* Pb2ZrTiO6 [Pm], neutral O vacancy (next to 2 Ti), 30-atom cell, chemical potentials of the pure elements: LDA (remark: doubtful: it includes the strain energy of another functional's geometry) E_f 4.82 eV
* double perovskite Ba2CaOsO6, neutral Ca-on-Ba antisite defect, 30-atom cell, chemical potentials of the pure elements: PBEsol (remark: doubtful: it includes the strain energy of another functional's geometry) E_f 0.94 eV
* KLiTa2O6 [R3], neutral O vacancy (3-fold site), 30-atom cell, from the pure elements: PBE (remark: doubtful: it includes the strain energy of another functional's geometry) E_f 6.15 eV
* filled skutterudite LaFe4Sb12, neutral Fe-on-Sb antisite defect, 34-atom cell, chemical potentials of the pure elements: PBE E_f 2.43 eV